First-principles data

1. monoclinic CdHgTeSe (space group Cm, No. 8), lattice parameters set to MgHgTeSe values: hybrid DFT (HSE06) calculated minimum direct band gap 0.658 eV
2. orthorhombic ZrCuAl (space group Imma, No. 74): optB88-vdW (remark: doubtful: a missing or small moment may come from starting with too little spin, or none) net magnetic moment μ 0.00 μB per atom